Calculated properties

HSEsol run on AuAlClBr3, I replacing Br (I_Br) (site 2 of 3) in a sheet, 1 in 18 (remark: doubtful) finished: ionization potential = 7.6 eV
HISS run on V2CSn MAX phase(11-20) [P63/mmc], 7.7 Å film finished: calculated band gap = 0.0 eV
HSE06+D3 run on 1T-SnSe2 [P-3m1], Hf substituting for Sn, 16.7% Hf finished: lattice constant a = 3.807 Å, lattice constant c = 6.383 Å, mean distance from the doped site to its 6 nearest neighbours = 2.691 Å, change in volume per atom = 0.331 %
PBEsol run on MgCd2HgSe4 [I-42m] finished: bulk modulus = 50 GPa
r2SCAN run on MgZnGa2Al2O8 [Imm2], neutral H in an interstitial position (H_i), 28-atom cell finished: net spin moment of the cell = 1 μB, largest spin moment on one atom = 0.327 μB
r2SCAN+rVV10 run on ScTiIrNi(110) [F-43m], 4.4 Å film finished: calculated band gap = 0.0 eV
PBEsol run on LaIrIn4 [Pmma], neutral Ir vacancy, 24-atom cell, from the pure elements finished: formation energy = 1.2 eV
r2SCAN run on Cs2Ru4AsP3 [Amm2] finished: bulk modulus = 53 GPa